DFT results

## Sn2In3Au4 [P63/mmc]
r2SCAN results
formation energy per atom: -0.22 eV atom⁻¹